vdW-DF-C09 gives Nb3Mo3CuAl in Pmm2 a cell volume per atom of 15.7 Å³ per atom.